Calculated properties

HSE06 on r2SCAN+rVV10 geometries gives polar o-HfO₂ with 12.5% of the cations replaced by Y and 3.12% of the O sites left vacant as compensation ((001) growth plane, 0% biaxial strain, disorder represented by a single quasi-random Hf₂₈Y₄O₆₂ supercell) (remark: not checked against measurements) a computed bandgap energy (counting any defect levels) of 5.43 eV.
r2SCAN + SOC predicts that Heusler LiRhGa₂ (r²SCAN geometry) has a mean Fermi velocity v_F of 9.47 ×10⁵ m/s.
r2SCAN on r2SCAN+rVV10 geometries gives the adsorbed product of the step N-Hf(NMe2)3* + NH3 → N-Hf(NH2)(NMe2)2* + HNMe2 (earlier: Hf(NMe2)4 binds at N-H and loses NMe2 as HNMe2) on β-Si3N4(0001) with 6.0 NH2 and 6.0 NH per nm² (coverage 0.67 per nm²) (remark: the product may have lower forms) a change in the vacuum energy level from the adsorbate-free to the adsorbate-covered surface of 0.62 eV.
r2SCAN+rVV10 predicts that the reaction Si-H + H2S → Si-SH + H2 of one molecule with one Si-H bond in hydrogenated amorphous silicon carbonitride (SiCN:H) with 39% H (modelled as Si36N22C28H54) (at one 1.5 Å bond picked for a low product, with the attacked Si bonded to 1 H, 1 N and 2 C, and the leaving H to 1 Si, at the transition state) (remark: the glass is a bond-switching model) has a Bader atomic charge Q of the attacked silicon centre of 2.76 e, a Bader charge on the leaving H atom of -0.43 e, an atoms-in-molecules (AIM) net charge of the molecule's sulfur of -0.41 e and a Bader effective charge of the H atom that undergoes transfer of 0.20 e.
PBEsol + Boltzmann transport with a constant relaxation time predicts that NaMo6Se8 (R-3) (r2SCAN structure) (remark: the same calculation in r2SCAN missed its lab check on Hall coefficients for a constant mean free path) has an ordinary R_H (B ∥ a, B → 0, 295 K) of 2.69 ×10⁻¹⁰ m³/C, a 295 K low-field ordinary Hall coefficient (B along c, electrons negative, holes positive) of -0.257 ×10⁻¹⁰ m³/C and an ordinary R_H at 295 K (low-field limit, directional average, negative if electron-like) of 1.71 ×10⁻¹⁰ m³/C.
r2SCAN+rVV10 + harmonic transition-state theory on rescaled r2SCAN geometries and vibrations predicts that O hopping between interstitial positions in Ni₃Al (Pm-3m) (p(H₂O) = p(H₂) = 1 bar, assuming a dilute solution and no compound formation) (remark: not checked against measurements; run without spin, though r2SCAN would give the crystal moments) has a log10 P (permeability in atoms/m/s, T = 100 °C) of -16.2, a log10 P (permeability in atoms/m/s, T = 400 °C) of 0.1 and a log10 P (permeability in atoms/m/s, T = 800 °C) of 7.8.
r2SCAN+rVV10//rev-vdW-DF2 predicts that CHCHCCHO adsorbed on Ir(111) (remark: the same calculation in rev-vdW-DF2 missed its lab check) has an E_form (ref. CH₄(g), H₂O(g), H₂(g)) of 4.24 eV.
r2SCAN+rVV10 gives a β-Ga₂O₃ film (C2/m phase, (-201) orientation, free-standing, 6 cation layers) (indexed with a = 12.2 Å, b = 3.0 Å, c = 5.8 Å, (2×1) slab, each surface with 2 adsorbed HCl per 45 Å²) (remark: not checked against measurements) a surface energy σ (mean of both faces, relative to the crystal and free HCl at 0 K) of -0.16 J m-2, an energy relative to the bulk β (C2/m) phase and free HCl at 0 K of -36.3 meV per cation and a ΔE per adsorbed HCl with respect to the clean film (negative when adsorption is favored) of -2.025 eV.
r2SCAN+rVV10 predicts that SiCl₄ adsorbate on the unpassivated Ta-terminated θ-TaN(0001) surface (non-dissociative adsorption, θ = 1.12 nm⁻²) (remark: the surface is metastable, as it has a lower form; at best metastable, as a reacted form is lower in r2SCAN+rVV10) has a net charge of the adsorbed species by Bader partitioning of -0.27 e and a work function shift upon adsorption of -1.22 eV.
r2SCAN+rVV10 predicts that a C atom (bonded to 3 H and O; C-O 1.43 Å; one of 2 alike) of intact adsorbed Hf(OMe)4 on am-SiO₂ with a surface concentration of 4.1 Si-CH₃ moieties per nm² (θ = 0.69 nm⁻²) (remark: one small patch, and a learned potential made the glass) has an internuclear distance of the carbon-hydrogen bond of 1.09 Å and a height relative to the topmost heavy atom of the surface before adsorption of -1.6 Å.
scalar-relativistic Hartree-Fock predicts that a single gas-phase pair of neutral In atoms (lowest state found, impact parameter b = 0, vs. E_cm) (remark: not checked against measurements) has a minimum interatomic separation R_min in a collision at 1 eV of 2.308 Å, a minimum interatomic separation R_min in a collision at 3 eV of 2.091 Å, a minimum interatomic separation R_min in a collision at 10 eV of 1.805 Å, a minimum interatomic separation R_min in a collision at 30 eV of 1.530 Å, a minimum interatomic separation R_min in a collision at 100 eV of 1.244 Å and a minimum interatomic separation R_min in a collision at 300 eV of 0.985 Å.
ωB97X-D3(BJ) gives SiH₄ + HCl → SiH₃Cl + H₂ (gas-phase protonolysis) a new Si–Cl bond length in the first product of 2.05 Å, a Si-Cl Mayer BO (bond formed, product 1) of 1.13, a Hirshfeld charge q(Si) in the first product of 0.34 e, a H–H bond distance (new bond, second product) of 0.76 Å and a Mayer BO (new H-H bond, product 2) of 1.00.
r2SCAN meta-GGA predicts that N on O's site in amorphous InGaZnO4 (at an O site originally bonded to Ga at 1.82 Å, Zn at 2.01 Å, In at 2.11 Å) (remark: a learned potential made the glass; not checked against measurements, and a related check on crystals missed; a single hole may be bound too weakly; one site in one model) has a donor ionization energy (1+/0) of 0.63 eV, an E_c − ε(0/1-) of 0.94 eV, an ε(1+/0) − E_v of 0.62 eV and an acceptor ionization energy (0/1-) of 0.31 eV.
GGA-PBEsol predicts that Na2Tl (C2221) (r2SCAN structure, axes a < c < b) has an areal ballistic conductance for transport normal to the (001) plane of 0.0650 ×10¹⁵ S/m², an areal ballistic conductance for transport normal to the (100) plane of 0.0690 ×10¹⁵ S/m², an areal ballistic conductance for transport normal to the (010) plane of 0.0637 ×10¹⁵ S/m², an areal ballistic conductance for transport normal to the (110) plane of 0.0680 ×10¹⁵ S/m², an areal ballistic conductance for transport normal to the (101) plane of 0.0676 ×10¹⁵ S/m² and an areal ballistic conductance for transport normal to the (011) plane of 0.0658 ×10¹⁵ S/m².
LAK on r2SCAN geometries gives an O atom (bonded to 4 Zn; 3.34 Å from the defect) at an O vacancy (charge 0; the missing O was bonded to 1 In and 3 Zn; nearest metals In at 1.5 Å, Zn at 1.7 Å, Zn at 2.4 Å, Zn at 2.4 Å and In at 3.4 Å) in amorphous ternary oxide containing indium and zinc in a mole ratio of 1 to 1 (remark: such values missed their lab check; a learned potential made the glass) an oxygen-17 quadrupolar coupling C_Q of 2.49 MHz.
ωB97M-V/SMD//B3LYP-D4 gives the aqueous cleavage of the Si-Si bond of Si(OSiH3)2(SiH3)-SiH3 (a cluster model of silicon under its native oxide) by F⁻ (associative pathway, 3 additional explicit waters, etchant concentration 1 mol/L) (remark: this method missed its lab check) a Gibbs free energy of the reactant complex relative to the separated reactants at 25 °C of 24.8 kJ mol⁻¹, a ΔG of the first intermediate (adduct) vs. separated reactants at 25 °C of 25.1 kJ mol⁻¹, a relative Gibbs energy of TS2 (Si-Si cleavage, 25 °C, separated reactants = 0) of 46.4 kJ mol⁻¹, a G(INT2) − G(separated reactants) at 25 °C (bond broken, new group on the center) of 38.9 kJ mol⁻¹, a Gibbs energy ΔG of transition state 3 (hydrogen transfer step) with respect to infinitely separated reactants at 25 °C of 58.6 kJ mol⁻¹ and a Gibbs free energy of the product complex relative to the separated reactants at 25 °C of -93.0 kJ mol⁻¹.
LAK on r2SCAN geometries predicts that 3C-SiC (space group F-43m) doped with 1.8×10²¹ cm⁻³ Te occupying 3.7% of the C sites (periodic charge-neutral doping, pristine r2SCAN lattice constants, SOC not included) (remark: the same calculation in HSE06 missed its lab check; its carriers just fill a band of the ordered array, and might be free in a random alloy) has a computed doped-minus-undoped band gap difference using the host-like band edges of -0.715 eV.
r2SCAN meta-GGA gives the asymmetric 61.9° grain boundary (1 -5 5)/(-7 -1 1) (Σ17) in fcc Rh a ΔV/A of 0.18 Å and a shortest Rh–Rh interatomic distance of 2.51 Å.
DD-PBE0 on HSE06 geometries predicts that Si substituting for Hf in monoclinic HfO₂ (q = +1, S = 1/2, approximately C1 symmetry) has a total net spin on hafnium atoms of -0.02 electrons, a total net spin on oxygen atoms of 1.03 electrons and a total net spin on silicon atoms of -0.01 electrons.
BEEF-vdW on rev-vdW-DF2 geometries predicts that an ordered monolayer of the thiol C6H6S (R-SH → RS* + H*, R = phenyl, H* on a surface anion) on bare anatase TiO2(101) (2.58 molecules per nm², 1 per cell) (remark: not checked against measurements; protons moved, so the layer isn't quite the equation's product) has a reaction energy per molecule relative to the uncoated surface and gas-phase molecules (negative = favorable) of -0.79 eV.
r2SCAN meta-GGA gives a Ga atom (bonded to 4 O; 2.59 Å from the defect) at an O vacancy (charge +2; the missing O was bonded to 1 Ga and 2 Zn; nearest metals Zn at 2.1 Å, Ga at 2.5 Å, Zn at 2.5 Å, Ga at 2.6 Å and Ga at 3.7 Å) in amorphous ternary oxide containing gallium and zinc in a mole ratio of 1 to 2 (remark: such values missed their lab check; a learned potential made the glass) a ⁷¹Ga quadrupole coupling C_Q (eQV_zz/h) of -12.8 MHz and an EFG asymmetry parameter η of 0.85.
r2SCAN meta-GGA predicts that C on Si's site next to a vacancy of Si in diamond cubic Si (Fd-3m) (in the lowest form on its migration path) (remark: a rival form or path lies close; this method missed its lab check) has a lowest principal elastic dipole moment at charge 0 (positive sign: defect expands the lattice) of -30.9 eV, a middle principal value of the elastic dipole tensor P_ij at q = 0 (positive = expands the crystal) of -16.2 eV and an elastic dipole tensor, max. principal value (q = 0, > 0 for expansion) of -4.6 eV.
RPBE//rev-vdW-DF2 gives Mo(PF₂)(PF₃)(ads) → Mo(PF₃)(ads) + PF₂(ads) on Mo(110) (remark: this method puts whole depositions too far uphill) an energy of reaction with all species adsorbed separately of -0.08 eV.
ωB97M-V//ωB97X-D3(BJ) gives the gas-phase ligand exchange SiCl4 + SiH2Cl2 → SiHCl3 + SiHCl3 (remark: not checked against measurements) a ΔH_r(T = 298 K) of -6.7 kJ mol⁻¹, a Gibbs free energy of reaction at 100 °C and 1 bar of -10.5 kJ mol⁻¹, a Gibbs free energy of reaction at 200 °C and 1 bar of -11.5 kJ mol⁻¹, a Gibbs free energy of reaction at 300 °C and 1 bar of -12.6 kJ mol⁻¹ and a Gibbs free energy of reaction at 400 °C and 1 bar of -13.6 kJ mol⁻¹.
r2SCAN meta-GGA gives an Ru atom inserted into amorphous TiSi (starting positions at the largest voids, after relaxation, mean over sites) (remark: this method missed its lab check; a learned potential made the glass; a lower path may be missing; single hops understate the barrier to diffusion) a min E_m (single hop) of 1.53 eV and a solution energy at the easiest hop's saddle against bulk Ru of 0.39 eV.
PBEsol ΔSCF on HSE06 geometries predicts that an O atom (bonded to 1 Si at 1.68 Å and 2 Hf at 2.20 to 2.23 Å; 4.1 Å from the defect's centre; at the interface) at an O vacancy with added 2 H (charge +4; 0.9 Å into the amorphous SiO2 from the interface) in a stack of monoclinic HfO₂(001) slab supported on non-crystalline SiO₂ (remark: atoms' shifts narrowly missed their lab check; one small model of the interface; includes a wider rearrangement of the stack; atoms move off their sites; the passivant doesn't stay bonded at the defect; the defect has rebonded away from its first site) has a defect-induced shift in the O 1s binding energy of the same atom of 2.96 eV, an initial-state contribution to the O 1s core-level shift relative to the same atom without the defect of 2.45 eV and a contribution of final-state screening to the oxygen 1s XPS shift compared with the same atom without the defect of 0.51 eV.
r2SCAN + harmonic transition-state theory predicts that near-interface Si dangling bond (back bonds: 2 Si, 1 O) in Al₂O₃ on Si(001) (0.6 Å into the Si from interface 1, the upper (001) face of Si against Al2O3, total charge 0, reaction: Si-H + H′2 → Si-H′ + HH′) (remark: one path at one site in one model; only H's modes are counted; no tunnelling; the same calculation in HSE06 missed its lab check) has a hydrogen/deuterium rate ratio of the forward reaction at 125 °C of 2.3, a hydrogen/deuterium rate ratio of the forward reaction at 400 °C of 2.1, a KIE (k_H/k_D) of the reverse reaction at 125 °C of 2.3 and a KIE (k_H/k_D) of the reverse reaction at 400 °C of 2.1.
RPBE//rev-vdW-DF2 predicts that splitting of chemisorbed SiF₂ into adsorbed SiF and a fluorine adatom on Si-terminated WSi₂(112) with the tetragonal structure (remark: not checked against measurements; the surface itself rearranges) has an energy of reaction with all species adsorbed separately of -0.16 eV.
r2SCAN+rVV10 predicts that the band of the rock of NH3 bonded to Ga (mixed with the rock of NH2 bonded to Ga; wag of NH2 bonded to Ga; the lower in wavenumber of 2 such; 5 modes per cell) on GaN(0001) with 0.75 ML NH₂ and 0.25 ML NH₃ on the top-layer Ga atoms (1.0 nm² surface cell) (remark: the slab has an unscreened polarization field) has a proportion of the band due to the named motion of 53 %.
r2SCAN with half a core hole predicts that an O atom (neighbours In at 2.12 Å (which has 5 O), In at 2.17 Å (6 O), In at 2.17 Å (5 O)) in amorphous ternary oxide containing indium and gallium in a mole ratio of 3 to 1 (quenched sample no. 3, free of defects, convolved with a 1 eV broadening function, energies calibrated on the observed peak of ZnO) (remark: such values missed their lab check; a learned potential made the glass) has a leading-edge position of the O K-edge XAS at σ_abs = 0.25 Mb of 531.25 eV, an E_centroid (O K-edge XAS, 528–548 eV) of 538.01 eV, an O K-edge XAS peak position (1st of 4 peaks) of 533.1 eV, an absorption peak position E_peak at the O K edge (peak 2 of 4) of 535.6 eV, an O K-edge XANES peak position (peak 3 of 4) of 539.7 eV and an O K-edge NEXAFS peak position (4th of 4) of 545.8 eV.
transition-state theory on ωB97M-V//r2SCAN+rVV10 predicts that the reaction BH2* + H* → BH* + H2(g) (elimination from an adsorbed fragment; the group's H leaves with the other site's H) at the two atoms of one dimer (Ge-BH2 and Ge-H) on H-terminated Si(001)-(2×1) except at the reaction site (2.36 nm² supercell) (remark: not checked against measurements; other bonds change too; the surface rearranged as it relaxed) has a decadic logarithm of the kinetic constant in 1/s from the starting configuration of the reaction path at 400 °C of 1.6, a decadic logarithm of the kinetic constant in 1/s from the starting configuration of the reaction path at 600 °C of 4.7, a decadic logarithm of the kinetic constant in 1/s from the starting configuration of the reaction path at 800 °C of 6.6 and a decadic logarithm of the kinetic constant in 1/s from the starting configuration of the reaction path at 1000 °C of 7.9.
RPBE ΔSCF on r2SCAN+rVV10 geometries gives a Si atom (in C8H20N2Si; bonded to 2 N, and to 2 Ru of the surface) of reacted SiH2(NEt2)2 (split into C8H20N2Si (on Ru) and 2 × H (on Ru)) on clean (0001) surface of ruthenium (θ = 0.63 nm⁻²) (remark: its lab check passed, but had no case like this; other products may be lower) a Si 2p3/2 binding energy (referenced to the Fermi level, calibrated to one measured line) of 100.27 eV.